First-principles data

formula	system	theory	remark	result
H-terminated Ge(111) (one H per surface Ge atom)	etch step (*Ge)SiH2F + HCl(g) → *GeH + SiH2ClF(g) (HCl breaking the last Si-Ge back bond), supercell cross-section 1.25 nm²	r²SCAN+rVV10	-	change Δp in the outward component of the cell's electric dipole moment from the starting surface to the activated complex -0.20 e Å; Hirshfeld (stockholder) charge of the reacting germanium atom in the activated complex 0.05 e; Hirshfeld (stockholder) charge of the reacting silicon atom in the activated complex 0.35 e; Hirshfeld (stockholder) charge of the reacting chlorine atom in the activated complex -0.18 e; Hirshfeld (stockholder) charge of the reacting hydrogen atom in the activated complex -0.02 e; Δμ per cell along the outward normal (final minus initial surface, any gaseous product removed) 0.07 e Å
Si₀.₅Ge₀.₅(100)-(2×1):H (one H per dimer atom)	etch step (*Ge)(*GeH)(*Si)SiH + H2O2(g) → (*GeH)(*Si)SiH(OH) + *Ge(OH) (H2O2 breaking the Si-Ge back bond), reacting Si initially bonded to H (1.49 Å), Si (2.36 Å), Ge (2.40 Å) and Ge (2.45 Å), breaking the 2.40 Å bond, cell area 1.22 nm²	r²SCAN+rVV10	one random arrangement of the alloy	Δμ per cell along the outward normal (final minus initial surface, any gaseous product removed) 0.07 e Å
α-quartz SiO2(0001) with 9.7 geminal silanols per nm²	reaction O-H* + WF6 → O-WF5* + HF (first ligand exchange), slab area 1.44 nm² per cell	r²SCAN+rVV10	-	reaction-induced change in the cell's outward surface dipole, with any gaseous byproduct removed, relative to the surface before the step -0.20 e Å
NH₂/NH-terminated β-Si₃N₄(0001) (6.0 and 6.0 nm⁻², respectively)	reaction N-SiF3* + NH3 → N-SiF2(NH2)* + HF (co-reactant's ligand exchange; following N-H* + SiF4 → N-SiF3* + HF; the grafted Si is bonded to one NH of the surface), slab area 1.50 nm² per cell	r²SCAN+rVV10	-	reaction-induced change in the cell's outward surface dipole, with any gaseous byproduct removed, relative to the surface before the step 0.04 e Å